Task: estimate the r2SCAN+rVV10 result for initially bare Ge(100), with buckled dimers (p(2×2)), after adsorbing 3.1 S per nm² (1.28 nm² cell) (remark: a rebuilt layer, which a real surface needn't reach; from a provisional projection).
Answer: mean ICOHP of the intact back bonds to Ge before the modification (surface Ge bonded to 2 S of the added atoms) -4.96 eV and mean ICOHP of the intact back bonds to Ge after the modification (surface Ge bonded to 2 S of the added atoms) -5.18 eV